Simulation summary

Crystal  Space group  Method  Result
Zn5Al  Cmmm  DFT (PBEsol)  isochoric thermal pressure coefficient γV at 300 K calculated with PBEsol 6.92 MPa/K; bulk modulus × (average linear CTE at 300 K)² from PBEsol 58.5 J/(m³ K²)
Y2Th2SbAs3  #166  DFT (PBEsol)  isochoric thermal pressure coefficient γV at 300 K calculated with PBEsol 2.23 MPa/K; abs((∂p/∂T)_V) (PBEsol, 300 K) 2.23 MPa/K
Re2H  #164  DFT (PBEsol)  isochoric thermal pressure coefficient γV at 300 K calculated with PBEsol 6.11 MPa/K; abs(mean αL) (PBEsol, 300 K) 5.6 ppm/K
B2 SmTl  -  DFT (PBEsol)  isochoric thermal pressure coefficient γV at 300 K calculated with PBEsol 2.83 MPa/K; abs((∂p/∂T)_V) (PBEsol, 300 K) 2.83 MPa/K